Compound	Space group	System	Functional	Cr magnetic moment in the lowest-energy configuration [μB]
Mo2C	Pbcn	Cr migration by the vacancy mechanism, on Mo's site, paired with a vacancy of Mo, axes a < c < b	PBEsol on r2SCAN geometries	0